trigonal Mg$_{6}$S$_{2}$Se$_{3}$Te (P3m1) was studied in WC (remark: doubtful: it includes the strain energy of another functional's geometry), where its ΔE$_{f}$ equals -1.21 eV/atom.
rhombohedral copper(I) gallium oxide (CuGaO$_{2}$) (R3m) was studied in DFT (PBE), where its ΔE$_{f}$ equals -1.06 eV/atom.
hexagonal Zn$_{2}$PBr (P-6m2) was studied in DFT (PBEsol), where its ΔE$_{f}$ equals -0.11 eV/atom.
tetragonal Ga$_{4}$Sn$_{3}$Pb (I-42m) was studied in RPBE, where its ΔE$_{f}$ equals 0.11 eV/atom.
tetragonal CaPdCoSb$_{2}$ (P-4m2) was studied in optB88-vdW (remark: doubtful: it includes the strain energy of another functional's geometry), where its ΔE$_{f}$ equals -0.36 eV/atom.
tetragonal vanadium(IV) oxide (VO$_{2}$) (I4$_{1}$/amd) was studied in MS2 (remark: doubtful: it includes the strain energy of another functional's geometry), where its ΔE$_{f}$ equals -2.54 eV/atom. When VO2 (P21/c) is measured, the formation enthalpy is -717.6 kJ/mol, or -2.479 eV/atom (298.15 K).
Within DFT (LDA), tetragonal Pb$_{4}$SnSeTe$_{4}$ (P4mm) (remark: doubtful: it includes the strain energy of another functional's geometry) is found to have a ΔE$_{f}$ of -0.14 eV/atom.
rhombohedral Na$_{2}$Ti$_{3}$Cl$_{8}$ (R-3m) was studied in DFT (PBE), where its ΔE$_{f}$ equals -1.55 eV/atom.
Within LAK, tetragonal Bi$_{2}$RuAlO$_{6}$ (P4/mmm) (remark: doubtful: it includes the strain energy of another functional's geometry) is found to have a ΔE$_{f}$ of -1.53 eV/atom.
Within DFT (PBE), cubic strontium zirconium oxide (Pm-3m) is found to have a ΔE$_{f}$ of -3.26 eV/atom. Measurements on SrZrO3 (Pnma) find a formation enthalpy of -422.6 kcal/mol (298 K).
Within DFT (PBEsol), trigonal Pd$_{9}$In$_{2}$Sn (P-3m1) is found to have a ΔE$_{f}$ of -0.48 eV/atom.
Within DFT (r2SCAN), ScTaO2S2 (R-3m) (remark: doubtful: it includes the strain energy of another functional's geometry) is found to have a ΔE$_{f}$ of -1.90 eV/atom.
Within SevenNet-0 (machine-learned potential), rhombohedral Sn$_{3}$SiO$_{8}$ (R-3) is found to have a ΔE$_{f}$ of -1.73 eV/atom.
tetragonal nickel dibromide (NiBr$_{2}$) (P4$_{2}$/mnm) was studied in PET-OMat-S (machine-learned potential) (remark: doubtful: it includes the strain energy of another functional's geometry), where its ΔE$_{f}$ equals -0.42 eV/atom. In experiments on NiBr2 (R-3m), the formation enthalpy is -50.7 kcal/mol (298 K).
Within DFT (PBEsol), RuCuCo (P3m1) is found to have a ΔE$_{f}$ of 0.22 eV/atom.
Within DFT (r2SCAN), monoclinic magnesium metatitanate (MgTiO$_{3}$) (C2/m) is found to have a ΔE$_{f}$ of -3.18 eV/atom. When MgTiO3 (geikelite, R-3) is measured, the formation enthalpy is -1572.8 kJ/mol (298.15 K).
Within optB86b-vdW, trigonal Nb$_{2}$Sn$_{2}$S$_{3}$Se$_{5}$ (P3m1) (remark: doubtful: it includes the strain energy of another functional's geometry) is found to have a ΔE$_{f}$ of -0.53 eV/atom.
tetragonal La$_{3}$FeAl$_{2}$O$_{9}$ (P4/mmm) was studied in DFT (LDA) (remark: doubtful: it includes the strain energy of another functional's geometry), where its ΔE$_{f}$ equals -3.44 eV/atom.
tetragonal BaSn$_{2}$P$_{2}$ (I4/mmm) was studied in PW91, where its ΔE$_{f}$ equals -0.29 eV/atom.
Within PET-OMAD-S (machine-learned potential), MoWGe2 (P21) is found to have a ΔE$_{f}$ of -0.09 eV/atom.
tetragonal nickel(II) selenide (NiSe) (P4/nmm) was studied in r2SCAN+rVV10, where its ΔE$_{f}$ equals -0.25 eV/atom. Measurements on NiSe (phase not stated) find a formation enthalpy of -14.1 kcal/mol, or -0.306 eV/atom (298 K).
Within DFT (PBEsol), Al2P3 (C2/m) is found to have a ΔE$_{f}$ of 0.05 eV/atom.
Sn3Ge4Si3 (Cm) was studied in DFT (PBEsol), where its ΔE$_{f}$ equals 0.07 eV/atom.
trigonal Ge$_{2}$Al$_{2}$Se$_{5}$ (P-3m1) was studied in rVV10, where its ΔE$_{f}$ equals -0.51 eV/atom.
Within DFT (r2SCAN), monoclinic TiSi$_{3}$O$_{8}$ (C2/m) (remark: doubtful: it includes the strain energy of another functional's geometry) is found to have a ΔE$_{f}$ of -2.96 eV/atom.
cubic Cd$_{3}$HgO$_{4}$ (Pm-3m) was studied in DFT (r2SCAN) (remark: doubtful: it includes the strain energy of another functional's geometry), where its ΔE$_{f}$ equals -0.99 eV/atom.
Within PET-MAD-S 1.6 (machine-learned potential), rhombohedral HfTiCN (R3m) is found to have a ΔE$_{f}$ of -1.57 eV/atom.
Within DFT (PBEsol), tetragonal GeSiO$_{4}$ (P-42$_{1}$m) is found to have a ΔE$_{f}$ of -2.27 eV/atom.
Within optB86b-vdW, ε-FeSi-type nickel monosilicide is found to have a ΔE$_{f}$ of -0.39 eV/atom. In the lab, NiSi (Pnma) shows a formation enthalpy of -89.9 kJ/mol (298 K).
Co3S4 (Fd-3m) was studied in WC (remark: doubtful: it includes the strain energy of another functional's geometry), where its ΔE$_{f}$ equals -0.58 eV/atom. Experimentally, it has a formation enthalpy of -359.2 kJ/mol (298 K).
Within DFT (PBE), TiNbAlC (P-3m1) (remark: doubtful: it includes the strain energy of another functional's geometry) is found to have a ΔE$_{f}$ of -0.66 eV/atom.
monoclinic MgHg$_{3}$Se$_{4}$ (Pm) was studied in DFT (PBEsol), where its ΔE$_{f}$ equals -0.44 eV/atom.